Calculations on the (0001) surface of NaSc2Ti6Mo2N11 in R-3m (slab: large) with r²SCAN yield a r2SCAN E_ad(H2O) of -1.26 eV.
With r²SCAN, we obtain for the (112) surface of LaCu4P3 in P4/nmm a r2SCAN E_ad(H2O) of -0.75 eV, a r2SCAN E_ad(NH3) of -0.90 eV and a H2O adsorption energy minus NH3 adsorption energy with the r2SCAN meta-GGA functional of 0.15 eV.
Calculations on Co3IrPd2(100) surface in Amm2 (slab: large) with r²SCAN yield a r2SCAN E_ad(H2O) of -0.54 eV, a r2SCAN E_ad(NH3) of -0.86 eV and a H2O adsorption energy minus NH3 adsorption energy with the r2SCAN meta-GGA functional of 0.32 eV.
With r²SCAN, we obtain for Co7Ni(111) surface in Fm-3m (slab: large) a r2SCAN E_ad(H2O) of -0.44 eV, a r2SCAN E_ad(NH3) of -0.85 eV and a H2O adsorption energy minus NH3 adsorption energy with the r2SCAN meta-GGA functional of 0.41 eV.
With r²SCAN, we obtain for the (104) surface of Ni2Ir3Pt3 in P4/mmm (slab: large) a r2SCAN E_ad(H2O) of -0.60 eV, a r2SCAN E_ad(NH3) of -1.23 eV and a H2O adsorption energy minus NH3 adsorption energy with the r2SCAN meta-GGA functional of 0.62 eV.
Calculations on W2Pt(001) surface in P4/nmm (slab: large) with r²SCAN yield a r2SCAN E_ad(H2O) of -0.49 eV, a r2SCAN E_ad(NH3) of -0.95 eV and a H2O adsorption energy minus NH3 adsorption energy with the r2SCAN meta-GGA functional of 0.46 eV.
Calculations on the (100) surface of B19 MoIr in Pmma (slab: large) with r²SCAN yield a r2SCAN E_ad(H2O) of -0.74 eV, a r2SCAN E_ad(NH3) of -1.09 eV and a H2O adsorption energy minus NH3 adsorption energy with the r2SCAN meta-GGA functional of 0.35 eV.
Calculations on the (010) surface of MgNiIr5CdB2 in Cmmm with r²SCAN yield a r2SCAN E_ad(H2O) of -0.84 eV, a r2SCAN E_ad(NH3) of -1.22 eV and a H2O adsorption energy minus NH3 adsorption energy with the r2SCAN meta-GGA functional of 0.38 eV.